Calculated properties

KRbMnF5 (Pmmm) by r²SCAN -> total magnetic moment per atom 0.5 μB per atom
Li2BaCrO4 (I-42m), uudd state by r²SCAN+SOC -> total magnetic moment per atom 0.0 μB per atom
AgCo4Ni3 (P3m1), under biaxial strain of -1.5% in the (0001) plane by PBEsol -> total magnetic moment per atom 1.0 μB per atom
HfFeCo4 (F-43m) by HISS -> total magnetic moment per atom 1.4 μB per atom
USb2 (P4/nmm), uniaxial [100] strain of +0.5% by WC -> total magnetic moment per atom 0.0 μB per atom
FeIrAs (P-62m), keeping the FeCoAs lattice by rSCAN -> total magnetic moment per atom 0.7 μB per atom
La2MnO4 (I4/mmm) by HSE06 -> total magnetic moment per atom 0.7 μB per atom
CsCoS2 (Immm), under biaxial strain of -1.5% in the (100) plane by r²SCAN -> total magnetic moment per atom 0.9 μB per atom
TlNiGaF6 (P312) by TPSS -> total magnetic moment per atom 0.2 μB per atom
MnPd5Si (P4/mmm), under biaxial strain of +3.6% in the (001) plane by TPSS -> total magnetic moment per atom 0.6 μB per atom
Fe2PdPtTe8 (C2/m), under biaxial strain of +2% in the (001) plane by PBEsol -> total magnetic moment per atom 0.2 μB per atom
NaFeH3 (P63/mmc), 90° spiral magnetic order by LDA -> total magnetic moment per atom 0.0 μB per atom
Mn3Si (Pm-3n), spins antiparallel between neighbouring (111) planes by r²SCAN -> total magnetic moment per atom 0.0 μB per atom
Mn2Rh3Ge (P63/mmc), keeping the Mn2Co3Ge lattice by PBEsol -> total magnetic moment per atom 1.1 μB per atom
RuNi2Pt2Pd (P4/mmm) by PBEsol+SOC -> total magnetic moment per atom 0.2 μB per atom
cubic BaVO3, uniaxial [111] strain of -3% by PBEsol (remark: doubtful) -> total magnetic moment per atom 0.1 μB per atom
Sc4Ti2N (I4/mmm) by TPSS -> total magnetic moment per atom 0.7 μB per atom
VCrPt6 (P4/mmm), under biaxial strain of -1.5% in the (001) plane by r²SCAN+SOC -> total magnetic moment per atom 0.5 μB per atom
gamma-MnS, P = 0.5 GPa by r²SCAN (remark: not the ground state) -> total magnetic moment per atom 2.5 μB per atom
FeMnO3 (P21/m) by PBEsol -> total magnetic moment per atom 1.4 μB per atom
CoOF (P41212), keeping the TiOF lattice by r²SCAN -> total magnetic moment per atom 1.3 μB per atom
TiMnPd6 (P4/mmm) by HSE06 -> total magnetic moment per atom 0.6 μB per atom
Mn2Rh3Sb (P-3m1), under biaxial strain of -3% in the (0001) plane by AM05 -> total magnetic moment per atom 1.5 μB per atom
CsV2S2O (P4/mmm) by HSE06 -> total magnetic moment per atom 0.0 μB per atom
fergusonite GdNbO4, under biaxial strain of +3% in the (001) plane by r²SCAN -> total magnetic moment per atom 1.2 μB per atom
PbMnZnF6 (P312), on the lattice of BaMnZnF6 by r²SCAN -> total magnetic moment per atom 0.6 μB per atom
CrAu2Ni (I-4m2), uniaxial [110] strain of -1.2% by PBEsol -> total magnetic moment per atom 0.0 μB per atom
Lu2Ni3MnGe4 (P-4m2) by MS-PBEl (remark: doubtful) -> total magnetic moment per atom 0.3 μB per atom
gamma′-Ni3Al (Pm-3m), -1% biaxial strain in the (001) plane by HSE06 -> total magnetic moment per atom 0.3 μB per atom [lab value: unstrained Ni3Al (Pm-3m): saturation moment per atom = 0.0563 μB (magnetization measurement)]
CrV2CN2 (I4/mmm) by v2-sregTM (remark: not the ground state) -> total magnetic moment per atom 0.2 μB per atom
FeNi3S4 (P-43m) by WC -> total magnetic moment per atom 0.1 μB per atom
VPb2 (P6222) by HSE12 (remark: not the ground state) -> total magnetic moment per atom 1.2 μB per atom